| compound | space group | case | theory | remark | result |
|---|---|---|---|---|---|
| LaHf5N4 (lanthanum hafnium nitride) | C2/m | - | PET-OMat-S (machine-learned potential) | - | softest optical mode frequency at q = 0 (negative if unstable) 92.13 cm-1 |
| FeNi7B4 | Cmm2 | - | OFR2 | - | density of electronic states g(E) within roughly 0.4 eV on either side of the Fermi level 0.680 states/eV per atom; DOS spin polarization near E_F -12.91 %; maximum spin magnetic moment on a single atom 1.945 μB |
| TiGe | P213 | - | r²SCAN | - | E_form -0.47 eV atom⁻¹ |
| AgAlSe2 | Ama2 | - | HSE06 | doubtful: it includes the strain energy of another functional's geometry | E_form -0.68 eV atom⁻¹ |
| AgGaSeSO8 | C2/m | C2/m order with 100% unlike pairs | HSE06 | - | calculated energy band gap 3.63 eV |
| A15 PdV3 | - | under +2.4% shear between [110] and [001] | PBEsol | - | density of electronic states g(E) within roughly 0.2 eV on either side of the Fermi level 1.596 states/eV per atom; strain energy per atom 1.530 meV/atom; shear stress τ 1.592 GPa |
| Hf2CN | C2/m | under 3 GPa pressure | WC | - | density of electronic states g(E) within roughly 0.2 eV on either side of the Fermi level 0.226 states/eV per atom |
| NbTiN (niobium titanium nitride) | P4/nmm | - | MACE-MPA-0 (machine-learned potential) | - | cell volume per atom 12.9 Å^3/atom |
| zinc-blende BeS | F-43m | -1.5% biaxial strain in the (111) plane | WC | - | cell volume per atom 13.9 Å^3/atom |
| C5Br8F4N2O | C2/c | - | r²SCAN+rVV10 | without LO-TO splitting | top zone-centre optical mode 1091 cm-1 |
| CuGaSnSe4 (copper gallium tin selenide) | Imma | - | r²SCAN | - | cell volume per atom 22.7 Å^3/atom |
| Ti2HfS2Se4 | P3m1 | cell parameters taken from HfZr2S2Se4 | rev-vdW-DF2 | doubtful: two programs disagree under rev-vdW-DF2 | calculated energy band gap 0.00 eV |
| CsKI2O6 | Pm | - | HSE06 | - | cell volume per atom 19.5 Å^3/atom |
| V4Mo3Ru intermetallic | P4/mmm | - | PBEsol | - | reflectivity at 589 nm 59.39 %; 193 nm refractive index 0.775 |
| Sc3NiCu2Al3 intermetallic | P-62m | - | MS-B86bl | - | cell volume per atom 16.5 Å^3/atom |
| V4FeSe4 | I4/m | - | r²SCAN | doubtful | ρ_calc 6.272 g/cm³; average distance from each atom to its closest neighbor 2.563 angstrom; lattice parameter a 9.100 angstrom; lattice parameter c 3.680 angstrom; average nearest-neighbor distance at the 6-coordinate Se site 2.589 angstrom |